DFT results

Au2CuSn3 (space group P-3m1) by r2SCAN meta-GGA => DOS near E_F (about ±0.4 eV) 0.323 states/eV per atom
α-titanium, -1.6% isotropic strain within the (0001) plane by r2SCAN meta-GGA => DOS near E_F (about ±0.2 eV) 0.888 states/eV per atom, average v_F 3.119 10⁵ m/s, E_strained − E_unstrained 6.444 meV/atom, average in-plane stress (σ_xx + σ_yy)/2 (tensile > 0) -3.718 GPa